{"formula": "InSiTe3", "sg": "C2/m", "case": "holes", "xc": "HSE06 with spin–orbit coupling", "Seebeck coefficient at 600 K and a carrier concentration of 1e+18 cm⁻³ [uV/K]": 569, "Seebeck coefficient at 600 K and a carrier concentration of 1e+19 cm⁻³ [uV/K]": 375, "Seebeck coefficient at 600 K and a carrier concentration of 1e+20 cm⁻³ [uV/K]": 208, "Seebeck coefficient at 600 K and a carrier concentration of 1e+21 cm⁻³ [uV/K]": 84}
{"formula": "vaterite-type yttrium orthoborate", "sg": "C2/c, #15", "case": "conduction-band electrons", "xc": "r²SCAN with spin–orbit coupling", "Seebeck coefficient at 600 K and a carrier concentration of 1e+18 cm⁻³ [uV/K]": -736, "Seebeck coefficient at 600 K and a carrier concentration of 1e+19 cm⁻³ [uV/K]": -538, "Seebeck coefficient at 600 K and a carrier concentration of 1e+20 cm⁻³ [uV/K]": -341, "Seebeck coefficient at 600 K and a carrier concentration of 1e+21 cm⁻³ [uV/K]": -155}
{"formula": "InGeTe3", "sg": "R-3, #148", "case": "conduction-band electrons", "xc": "r²SCAN with spin–orbit coupling", "remark": "The undoped crystal's own electrons and holes change the coefficient by 10 μV/K or more up to 10¹⁹ per cm³ at 900 K, and the second set's often at heavier doping and lower temperature too. Those values hang on the gap, and on giving electrons and holes the same relaxation time. r2SCAN usually makes a gap too narrow. HSE06 gives these bands a gap of 0.95 eV", "Seebeck coefficient at 600 K and a carrier concentration of 1e+18 cm⁻³ [uV/K]": -599, "Seebeck coefficient at 600 K and a carrier concentration of 1e+19 cm⁻³ [uV/K]": -406, "Seebeck coefficient at 600 K and a carrier concentration of 1e+20 cm⁻³ [uV/K]": -218, "Seebeck coefficient at 600 K and a carrier concentration of 1e+21 cm⁻³ [uV/K]": -65}
{"formula": "fluorite cerium(IV) oxide", "case": "conduction-band electrons", "xc": "r²SCAN with spin–orbit coupling", "remark": "The electrons are so heavy that they may hop rather than move in bands, which the calculation assumes", "Seebeck coefficient at 600 K and a carrier concentration of 1e+18 cm⁻³ [uV/K]": -940, "Seebeck coefficient at 600 K and a carrier concentration of 1e+19 cm⁻³ [uV/K]": -742, "Seebeck coefficient at 600 K and a carrier concentration of 1e+20 cm⁻³ [uV/K]": -544, "Seebeck coefficient at 600 K and a carrier concentration of 1e+21 cm⁻³ [uV/K]": -345}
{"formula": "n = 2 Ruddlesden–Popper Ba3Hf2S7", "case": "valence-band holes", "xc": "r²SCAN with spin–orbit coupling", "remark": "The undoped crystal's own electrons and holes change the coefficient by 10 μV/K or more up to 10¹⁸ per cm³ at 900 K, and the second set's often at heavier doping and lower temperature too. Those values hang on the gap, and on giving electrons and holes the same relaxation time. r2SCAN usually makes a gap too narrow. HSE06 gives these bands a gap of 1.49 eV", "Seebeck coefficient at 600 K and a carrier concentration of 1e+18 cm⁻³ [uV/K]": 707, "Seebeck coefficient at 600 K and a carrier concentration of 1e+19 cm⁻³ [uV/K]": 509, "Seebeck coefficient at 600 K and a carrier concentration of 1e+20 cm⁻³ [uV/K]": 318, "Seebeck coefficient at 600 K and a carrier concentration of 1e+21 cm⁻³ [uV/K]": 162}
{"formula": "CsNbN2", "sg": "Fd-3m, #227", "case": "conduction-band electrons", "xc": "r²SCAN with spin–orbit coupling", "Seebeck coefficient at 600 K and a carrier concentration of 1e+18 cm⁻³ [uV/K]": -543, "Seebeck coefficient at 600 K and a carrier concentration of 1e+19 cm⁻³ [uV/K]": -346, "Seebeck coefficient at 600 K and a carrier concentration of 1e+20 cm⁻³ [uV/K]": -168, "Seebeck coefficient at 600 K and a carrier concentration of 1e+21 cm⁻³ [uV/K]": -76}
{"formula": "O3-NaScO2", "sg": "R-3m, #166", "case": "valence-band holes", "xc": "HSE06 with spin–orbit coupling", "Seebeck coefficient at 600 K and a carrier concentration of 1e+18 cm⁻³ [uV/K]": 804, "Seebeck coefficient at 600 K and a carrier concentration of 1e+19 cm⁻³ [uV/K]": 606, "Seebeck coefficient at 600 K and a carrier concentration of 1e+20 cm⁻³ [uV/K]": 408, "Seebeck coefficient at 600 K and a carrier concentration of 1e+21 cm⁻³ [uV/K]": 219}
{"formula": "BaGaAlS4", "sg": "P4/nbm, #125", "case": "conduction-band electrons", "xc": "HSE06 with spin–orbit coupling", "Seebeck coefficient at 600 K and a carrier concentration of 1e+18 cm⁻³ [uV/K]": -467, "Seebeck coefficient at 600 K and a carrier concentration of 1e+19 cm⁻³ [uV/K]": -272, "Seebeck coefficient at 600 K and a carrier concentration of 1e+20 cm⁻³ [uV/K]": -109}
{"formula": "Ag3Cu3P2S8", "sg": "P1, #1", "case": "conduction-band electrons", "xc": "r²SCAN with spin–orbit coupling", "Seebeck coefficient at 600 K and a carrier concentration of 1e+18 cm⁻³ [uV/K]": -420, "Seebeck coefficient at 600 K and a carrier concentration of 1e+19 cm⁻³ [uV/K]": -232, "Seebeck coefficient at 600 K and a carrier concentration of 1e+20 cm⁻³ [uV/K]": -109, "Seebeck coefficient at 600 K and a carrier concentration of 1e+21 cm⁻³ [uV/K]": -80}
{"formula": "Zn2GaPN4", "sg": "I-4, #82", "case": "conduction-band electrons", "xc": "HSE06 with spin–orbit coupling", "Seebeck coefficient at 600 K and a carrier concentration of 1e+18 cm⁻³ [uV/K]": -435, "Seebeck coefficient at 600 K and a carrier concentration of 1e+19 cm⁻³ [uV/K]": -242, "Seebeck coefficient at 600 K and a carrier concentration of 1e+20 cm⁻³ [uV/K]": -86}
{"formula": "Ge4SeS3", "sg": "Pm, #6", "case": "conduction-band electrons", "xc": "HSE06 with spin–orbit coupling", "Seebeck coefficient at 600 K and a carrier concentration of 1e+18 cm⁻³ [uV/K]": -539, "Seebeck coefficient at 600 K and a carrier concentration of 1e+19 cm⁻³ [uV/K]": -341, "Seebeck coefficient at 600 K and a carrier concentration of 1e+20 cm⁻³ [uV/K]": -153, "Seebeck coefficient at 600 K and a carrier concentration of 1e+21 cm⁻³ [uV/K]": -67}
{"formula": "CaThBr6", "sg": "Pmma, #51", "case": "valence-band holes", "xc": "r²SCAN with spin–orbit coupling", "Seebeck coefficient at 600 K and a carrier concentration of 1e+18 cm⁻³ [uV/K]": 619, "Seebeck coefficient at 600 K and a carrier concentration of 1e+19 cm⁻³ [uV/K]": 421, "Seebeck coefficient at 600 K and a carrier concentration of 1e+20 cm⁻³ [uV/K]": 227, "Seebeck coefficient at 600 K and a carrier concentration of 1e+21 cm⁻³ [uV/K]": 67}
{"formula": "monoclinic sodium metathioantimonite", "sg": "C2/c, #15", "case": "valence-band holes", "xc": "HSE06 with spin–orbit coupling", "Seebeck coefficient at 600 K and a carrier concentration of 1e+18 cm⁻³ [uV/K]": 480, "Seebeck coefficient at 600 K and a carrier concentration of 1e+19 cm⁻³ [uV/K]": 285, "Seebeck coefficient at 600 K and a carrier concentration of 1e+20 cm⁻³ [uV/K]": 120, "Seebeck coefficient at 600 K and a carrier concentration of 1e+21 cm⁻³ [uV/K]": 57}
{"formula": "double perovskite Sr2ScSbO6", "sg": "P21/c, #14", "case": "conduction-band electrons", "xc": "r²SCAN with spin–orbit coupling", "Seebeck coefficient at 600 K and a carrier concentration of 1e+18 cm⁻³ [uV/K]": -610, "Seebeck coefficient at 600 K and a carrier concentration of 1e+19 cm⁻³ [uV/K]": -413, "Seebeck coefficient at 600 K and a carrier concentration of 1e+20 cm⁻³ [uV/K]": -227, "Seebeck coefficient at 600 K and a carrier concentration of 1e+21 cm⁻³ [uV/K]": -82}
{"formula": "β-La2WO6", "case": "valence-band holes", "xc": "HSE06", "remark": "The holes are so heavy that they may hop rather than move in bands, which the calculation assumes", "Seebeck coefficient at 600 K and a carrier concentration of 1e+18 cm⁻³ [uV/K]": 781, "Seebeck coefficient at 600 K and a carrier concentration of 1e+19 cm⁻³ [uV/K]": 582, "Seebeck coefficient at 600 K and a carrier concentration of 1e+20 cm⁻³ [uV/K]": 384, "Seebeck coefficient at 600 K and a carrier concentration of 1e+21 cm⁻³ [uV/K]": 186}
{"formula": "indium orthoniobate", "sg": "C2/m, #12", "case": "valence-band holes", "xc": "r²SCAN with spin–orbit coupling", "Seebeck coefficient at 600 K and a carrier concentration of 1e+18 cm⁻³ [uV/K]": 774, "Seebeck coefficient at 600 K and a carrier concentration of 1e+19 cm⁻³ [uV/K]": 575, "Seebeck coefficient at 600 K and a carrier concentration of 1e+20 cm⁻³ [uV/K]": 378, "Seebeck coefficient at 600 K and a carrier concentration of 1e+21 cm⁻³ [uV/K]": 187}
{"formula": "Ag2MgSnTe4", "sg": "I-4", "case": "electrons", "xc": "HSE06 with spin–orbit coupling", "Seebeck coefficient at 600 K and a carrier concentration of 1e+18 cm⁻³ [uV/K]": -454, "Seebeck coefficient at 600 K and a carrier concentration of 1e+19 cm⁻³ [uV/K]": -275, "Seebeck coefficient at 600 K and a carrier concentration of 1e+20 cm⁻³ [uV/K]": -136, "Seebeck coefficient at 600 K and a carrier concentration of 1e+21 cm⁻³ [uV/K]": -51}
{"formula": "Sc2WO6", "sg": "P321", "case": "electrons", "xc": "HSE06 with spin–orbit coupling", "Seebeck coefficient at 600 K and a carrier concentration of 1e+18 cm⁻³ [uV/K]": -662, "Seebeck coefficient at 600 K and a carrier concentration of 1e+19 cm⁻³ [uV/K]": -464, "Seebeck coefficient at 600 K and a carrier concentration of 1e+20 cm⁻³ [uV/K]": -268, "Seebeck coefficient at 600 K and a carrier concentration of 1e+21 cm⁻³ [uV/K]": -91}
{"formula": "SrMg2Bi2", "sg": "P-3m1, #164", "case": "conduction-band electrons", "xc": "HSE06 with spin–orbit coupling", "Seebeck coefficient at 600 K and a carrier concentration of 1e+18 cm⁻³ [uV/K]": -465, "Seebeck coefficient at 600 K and a carrier concentration of 1e+19 cm⁻³ [uV/K]": -318, "Seebeck coefficient at 600 K and a carrier concentration of 1e+20 cm⁻³ [uV/K]": -197, "Seebeck coefficient at 600 K and a carrier concentration of 1e+21 cm⁻³ [uV/K]": -71}
{"formula": "strontium dioxide", "sg": "Pnma, #62", "case": "valence-band holes", "xc": "r²SCAN with spin–orbit coupling", "Seebeck coefficient at 600 K and a carrier concentration of 1e+18 cm⁻³ [uV/K]": 802, "Seebeck coefficient at 600 K and a carrier concentration of 1e+19 cm⁻³ [uV/K]": 604, "Seebeck coefficient at 600 K and a carrier concentration of 1e+20 cm⁻³ [uV/K]": 407, "Seebeck coefficient at 600 K and a carrier concentration of 1e+21 cm⁻³ [uV/K]": 219}
{"formula": "barium disilicate", "sg": "C2/c, #15", "case": "valence-band holes", "xc": "HSE06 with spin–orbit coupling", "remark": "The holes are so heavy that they may hop rather than move in bands, which the calculation assumes", "Seebeck coefficient at 600 K and a carrier concentration of 1e+18 cm⁻³ [uV/K]": 764, "Seebeck coefficient at 600 K and a carrier concentration of 1e+19 cm⁻³ [uV/K]": 566, "Seebeck coefficient at 600 K and a carrier concentration of 1e+20 cm⁻³ [uV/K]": 368, "Seebeck coefficient at 600 K and a carrier concentration of 1e+21 cm⁻³ [uV/K]": 181}
{"formula": "BaCuBi", "sg": "P63/mmc, #194", "case": "conduction-band electrons", "xc": "r²SCAN with spin–orbit coupling", "remark": "The undoped crystal's own electrons and holes change the coefficient by 10 μV/K or more up to 10²⁰ per cm³ at 300 K, up to 10²¹ at 600 K and up to 10²¹ at 900 K, and the second set's often at heavier doping and lower temperature too. Those values hang on the overlap, and on giving electrons and holes the same relaxation time. r2SCAN can close a real gap", "Seebeck coefficient at 600 K and a carrier concentration of 1e+18 cm⁻³ [uV/K]": -22, "Seebeck coefficient at 600 K and a carrier concentration of 1e+19 cm⁻³ [uV/K]": -25, "Seebeck coefficient at 600 K and a carrier concentration of 1e+20 cm⁻³ [uV/K]": -51, "Seebeck coefficient at 600 K and a carrier concentration of 1e+21 cm⁻³ [uV/K]": -90}
{"formula": "Ba4VN4", "sg": "P-1, #2", "case": "valence-band holes", "xc": "r²SCAN with spin–orbit coupling", "remark": "The undoped crystal's own electrons and holes change the coefficient by 10 μV/K or more up to 10¹⁹ per cm³ at 300 K, up to 10²⁰ at 600 K and up to 10²⁰ at 900 K, and the second set's often at heavier doping and lower temperature too. Those values, of which some even have their sign reversed, hang on the gap, and on giving electrons and holes the same relaxation time. r2SCAN usually makes a gap too narrow. HSE06 gives these bands a gap of 0.36 eV", "Seebeck coefficient at 600 K and a carrier concentration of 1e+18 cm⁻³ [uV/K]": -10, "Seebeck coefficient at 600 K and a carrier concentration of 1e+19 cm⁻³ [uV/K]": 16, "Seebeck coefficient at 600 K and a carrier concentration of 1e+20 cm⁻³ [uV/K]": 161, "Seebeck coefficient at 600 K and a carrier concentration of 1e+21 cm⁻³ [uV/K]": 61}
{"formula": "C7H4N3OTl", "sg": "P-1, #2", "case": "conduction-band electrons", "xc": "r²SCAN with spin–orbit coupling", "Seebeck coefficient at 600 K and a carrier concentration of 1e+18 cm⁻³ [uV/K]": -670, "Seebeck coefficient at 600 K and a carrier concentration of 1e+19 cm⁻³ [uV/K]": -471, "Seebeck coefficient at 600 K and a carrier concentration of 1e+20 cm⁻³ [uV/K]": -274, "Seebeck coefficient at 600 K and a carrier concentration of 1e+21 cm⁻³ [uV/K]": -81}